First-principles data

According to Boltzmann equation in r2SCAN, with Na's mass set to 200, NaCa3RuO6 in R-3c (temperature: 300, mass of: Na, mass: 200.0) (remark: without scattering by spins) has a κl,avg (300 K, BTE, r2SCAN, mass of one element modified) of 3.38 W/mK, a lattice thermal conductivity along the most conductive direction at 300 K (BTE, r2SCAN, atomic mass of one element changed) of 4.49 W/mK, a r2SCAN BTE phonon thermal conductivity κph in the direction of poorest heat conduction at 300 K, with one element assigned a different mass of 2.82 W/mK, a κ_lat anisotropy ratio (max/min) at 300 K from the r2SCAN phonon BTE with mass substitution on a single element of 1.59, a mean phonon thermal conductivity of the isotopically pure crystal at 300 K from the Boltzmann transport equation in r2SCAN, with the mass of one element altered of 3.39 W/mK and a lattice thermal conductivity along the a axis at 300 K from the Boltzmann transport equation in r2SCAN with the atomic mass of one element changed of 2.82 W/mK.